Calculated properties

| Formula | Space group | Functional | Remark | Result |
|---|---|---|---|---|
| V2UO6 | P-31m, no. 162 | PBEsol | doubtful | electronic density of states near the Fermi level (within about 0.4 eV) 0.746 states/eV per atom; near-EF spin polarization 86.14 % |
| Be2SnPbSb4 | I-4 | LDA | doubtful: it includes the strain energy of another functional's geometry | enthalpy of mixing ΔH_mix from the I-42d end members BeSnSb2 and BePbSb2 0.733 meV/atom |